Simulation summary

Task: estimate the r2SCAN meta-GGA result for omega-tantalum (space group P6/mmm) (remark: without LO-TO splitting).
Answer: maximum zone-center phonon frequency (no LO-TO splitting) 154 1/cm